formula & system & functional & remark & (−/+) transition level below the conduction band [eV] \\
\hline
Cl on O's site in amorphous InGaZnO4 & at an O site originally bonded to Ga at 1.83 Å, Ga at 1.85 Å, Zn at 1.96 Å & HSE & a learned potential made the glass; not checked against measurements; one site in one model; the ion has left its site, so it's more like an interstitial near a neutral vacancy & -0.76 \\